Computed values

r²SCAN ΔSCF on r²SCAN+rVV10 geometries run on bare TiN(100) surface, C atom (in C3H7Cl2Si; bonded to 2 H, C and Si) of reacted Si(nPr)Cl3 (split into C3H7Cl2Si (on Ti) and Cl (on Ti)), coverage = 0.86/nm2 (remark: not checked against measurements; other products may be lower; the hole is probably overscreened in this small cell; a charge-transfer final state, so the main line may lie higher) finished: core-level C 1s binding-energy shift (relative to C bonded to 2 H, C and Si in gaseous Si(nPr)Cl3, after adding the adsorbate-free surface's work function) = -3.33 eV, final-state (screening) part of the C 1s shift (relative to C bonded to 2 H, C and Si in gaseous Si(nPr)Cl3, after adding the adsorbate-free surface's work function) = -1.68 eV